When Ca₃Ni₂Ga₉ (space group Immm) is calculated with r2SCAN meta-GGA, the absorption of a small sphere in water (400 to 700 nm) is 14 μm²/μm³ and the absorption of a small sphere in water (700 to 1350 nm) is 4.3 μm²/μm³.
When FeCoAlSi (space group Pmmm) is calculated with r2SCAN meta-GGA, the absorption of a small sphere in water (400 to 700 nm) is 15 μm²/μm³ and the absorption of a small sphere in water (700 to 1350 nm) is 5.5 μm²/μm³.
We ran r2SCAN+rVV10 on VRuBi (space group P4/nmm) and found that its absorption of a small sphere in water (400 to 700 nm) is 7.7 μm²/μm³ and its absorption of a small sphere in water (700 to 1350 nm) is 3.3 μm²/μm³.
We ran r2SCAN meta-GGA on Zr2Ru5GaSi2 (space group P4/mbm) and found that its absorption of a small sphere in water (400 to 700 nm) is 9.0 μm²/μm³ and its absorption of a small sphere in water (700 to 1350 nm) is 2.7 μm²/μm³.
We ran r2SCAN meta-GGA on Ca₄PdPt (space group C2/c) and found that its absorption of a small sphere in water (400 to 700 nm) is 41 μm²/μm³ and its absorption of a small sphere in water (700 to 1350 nm) is 5.9 μm²/μm³.
We ran r2SCAN meta-GGA on Zr4NbNi5Sn5 (space group R3m) and found that its absorption of a small sphere in water (400 to 700 nm) is 7.5 μm²/μm³ and its absorption of a small sphere in water (700 to 1350 nm) is 0.86 μm²/μm³.
We ran r2SCAN meta-GGA on SrNiP₂ (space group Cmcm) and found that its absorption of a small sphere in water (400 to 700 nm) is 22 μm²/μm³ and its absorption of a small sphere in water (700 to 1350 nm) is 7.2 μm²/μm³.
When Mg₃AgIn₁₂ (space group P4/mmm) is calculated with r2SCAN meta-GGA, the absorption of a small sphere in water (400 to 700 nm) is 3.9 μm²/μm³ and the absorption of a small sphere in water (700 to 1350 nm) is 0.96 μm²/μm³.
We ran r2SCAN meta-GGA on ZrRhAu₂ (space group I-4m2) and found that its absorption of a small sphere in water (400 to 700 nm) is 9.7 μm²/μm³ and its absorption of a small sphere in water (700 to 1350 nm) is 2.8 μm²/μm³.
When Mn₇SnN₂ (space group P4/mmm) is calculated with r2SCAN meta-GGA, the absorption of a small sphere in water (400 to 700 nm) is 17 μm²/μm³ and the absorption of a small sphere in water (700 to 1350 nm) is 6.9 μm²/μm³.
We ran r2SCAN meta-GGA on Sc₂Ru₅GeSi₂ (space group P4/mbm) and found that its absorption of a small sphere in water (400 to 700 nm) is 8.9 μm²/μm³ and its absorption of a small sphere in water (700 to 1350 nm) is 5.7 μm²/μm³.
When dinickel germanide (space group Pmmn) is calculated with r2SCAN meta-GGA, the absorption of a small sphere in water (400 to 700 nm) is 19 μm²/μm³ and the absorption of a small sphere in water (700 to 1350 nm) is 4.6 μm²/μm³.
When Ca₃ZnSc₃S₈ (space group R-3m) is calculated with r2SCAN meta-GGA, the absorption of a small sphere in water (400 to 700 nm) is 1.6 μm²/μm³ and the absorption of a small sphere in water (700 to 1350 nm) is 3.6 μm²/μm³.
We ran r2SCAN meta-GGA on CuAuAl (space group Ama2) and found that its absorption of a small sphere in water (400 to 700 nm) is 17 μm²/μm³ and its absorption of a small sphere in water (700 to 1350 nm) is 4.9 μm²/μm³.
When BaGa₄Ge₃ (space group P4/mmm) is calculated with r2SCAN meta-GGA, the absorption of a small sphere in water (400 to 700 nm) is 9.7 μm²/μm³ and the absorption of a small sphere in water (700 to 1350 nm) is 3.1 μm²/μm³.
We ran r2SCAN meta-GGA on Zr3ZnC (space group Cmmm) and found that its absorption of a small sphere in water (400 to 700 nm) is 17 μm²/μm³ and its absorption of a small sphere in water (700 to 1350 nm) is 5.1 μm²/μm³.